First-principles data

DFT-r2SCAN predicts that PtSc7W12O48 [P1] has a cell volume per atom of 18.2 Å³ per atom.
DFT-r2SCAN predicts that the (210) surface of MnFeGa [Pnma] has an adsorption energy of intact H2O (r²SCAN) of -0.53 eV.
r²SCAN+U (on a learned potential's structures, which DFT didn't relax again where its forces were small, with any size correction from that potential's own relaxations) predicts that Mn5Si3O12 [I41/a] (remark: here with no correction for the supercell's size) has an activation barrier for interstitial hydrogen migration in three dimensions of 0.721 eV.
r²SCAN+rVV10 predicts that Sn2SeS [Pmn21] has an enthalpy of formation of -0.49 eV per atom.
DFT-r2SCAN gives MnRuSn4 [I422] a ρ of 8.71 g/cc, a ΔE vs. competing phases of 40 meV/atom, an E_coh per atom of 3.83 eV per atom and a density of states at the Fermi level of 0.44 per eV per atom.
r²SCAN+rVV10 predicts that RhSe2Cl7 [P21/c] has a net magnetic moment μ of 0.00 μB per atom.
DFT-r2SCAN gives neutral V_{O} in Cd4Sn4O11 [P1] a vacancy-induced Δμ_tot of 0.00 μ_B.
HSE06 with spin-orbit coupling where it matters, averaged at 300 K, over all directions gives InAl2P3 [Cc] an average hole effective mass (HSE06) of 0.66 mₑ.